Simulation summary

| Crystal | Space group | Case | Method | Remark | Result | measured |
|---|---|---|---|---|---|---|
| wurtzite ZnSe | P63mc | (10-10) surface, 7.0 Å film | LDA | - | calculated energy band gap 1.9 eV | bulk ZnSe (wurtzite, P63mc): band gap = 2.8 eV (0 K, direct) |
| ScAuGe (scandium gold germanide) | P63mc, hexagonal | (10-10) surface plane, 3.7 Å film | PBEsol | - | density of electronic states g(E) within roughly 0.2 eV on either side of the Fermi level 1.157 states/eV per atom | - |
| GeBiSb3Te7 | P3m1, trigonal | neutral antimony monovacancy (site 2 of 3), 36-atom cell | LDA | doubtful | total magnetic moment per cell 0.000 μ_B; max. atomic spin moment m_s 0.000 μ_B | - |
| wurtzite AlN | P63mc | O substituting for N, 1 in 18 | PBEsol | - | calculated largest energy gap near the Fermi level 3.478 eV; calculated highest occupied to lowest unoccupied eigenvalue gap 0.000 eV | undoped AlN (P63mc): band gap = 6.1 eV |
| K3NaCr2O8 | P-3m1 | Sr substituting for K (14-fold site), 1 in 6 | r²SCAN | doubtful | ΔE_sub -1.8 eV | - |
| YScInN3 (yttrium scandium indium nitride) | I4mm, tetragonal | - | PBE | - | unit cell dimension a 3.341 Å; lattice constant c 14.17 Å; theoretical density 6.105 g/cm³; ⟨d_NN⟩ 2.273 Å; shortest interatomic distance 2.225 Å | - |
| Bi2O3 (bismuth oxide) | R-3c, rhombohedral | (0001) surface plane, 9.2 Å film | r²SCAN | doubtful: it includes the strain energy of another functional's geometry | specific surface energy 0.3 J/m^2 | - |
| Pd2HgTe3 (palladium mercury telluride) | P-3m1, trigonal | - | PBEsol | - | volume per atom 24 Å^3/atom | - |
| AuI | P42/ncm | Te substituting for I, under +3% of biaxial strain in the (001) plane, 25% Te | HSE03 | doubtful: the moment doesn't fit the electron count, so bands are partly filled on this k-mesh | calculated largest energy gap near the Fermi level 0.940 eV; calculated highest occupied to lowest unoccupied eigenvalue gap 0.000 eV; total magnetic moment per cell 0.774 μ_B; max. atomic spin moment m_s 0.389 μ_B | - |
| MgZnSi2O6 | R3 | - | MACE-MPA-0 (machine-learned potential) | - | volume per atom 9 Å^3/atom | - |
| Ga4Te2SeS | Cm | - | PET-OMat-S+D3(BJ) (machine-learned potential) | - | formation energy from the elements -0.5 eV atom⁻¹ | - |
| stishovite (SiO2) | - | (001) surface plane, 5.4 Å film | PBE+D3(BJ) | - | electron affinity (EA) 3.7 eV | SiO2 (amorphous): electron affinity = 0.9 eV (298 K) |
| YIr2Si2 (yttrium iridium silicide) | I4/mmm, tetragonal | substitutional tin impurity at the silicon site, 1 in 10 | LDA | - | density of electronic states g(E) within roughly 0.4 eV on either side of the Fermi level 0.326 states/eV per atom | - |
| ScInN2 | I41/amd | (001) surface, 9.1 Å film | WC | doubtful: it includes the strain energy of another functional's geometry | specific surface energy 1.1 J/m^2 | - |
| SrPtGe3 | I4mm | - | r²SCAN | - | calculated energy band gap 0.0 eV | band gap = 0 eV (BaNiSn3 type, a metal, no gap) |
| HfZrO4 (hafnium zirconium oxide) | P21, monoclinic | (001) surface plane, 10.5 Å film | PBEsol | - | electron affinity (EA) 1.5 eV | - |